Calculated properties

Q: What does hybrid DFT (HSE06) give for V2Fe (P-3m1) (cell parameters taken from V2Ru)?
A: The computed energy gap is 0.00 eV.

Task: estimate the hybrid DFT (HSE06) result for beta-trigermanium tetranitride.
Answer: computed energy gap 3.84 eV

Measurements on Si0.5Ge0.5 (alloy, amorphous) find an optical gap of 1.45 eV (film, hydrogenated a-Si,Ge:H, about 50 at.% Ge, glow discharge, Tauc plot).
Q: What does hybrid DFT (HSE06) give for zincblende SiGe (-1% isotropic strain within the (110) plane)?
A: The computed energy gap is 0.99 eV.

Q: What does rev-vdW-DF2 give for Sc3RuPt2 (P4/mmm)?
A: The computed energy gap is 0.00 eV.